Calculated properties

Compound; Symmetry; Case; Method; Electron effective mass [m_e]
3C-germanium carbide; -; -; hybrid DFT (HSE06); 0.31
rhombohedral ordered CuIn0.5Ga0.5O2; #166; superlattice period 1 + 1; DFT (r2SCAN); 0.48